Simulation summary

rhombohedral indium oxide (In2O3) (R3m) by DFT (LDA) → computed E_g 0.51 eV [experimental value: In2O3 (Ia-3): band gap 2.6 eV]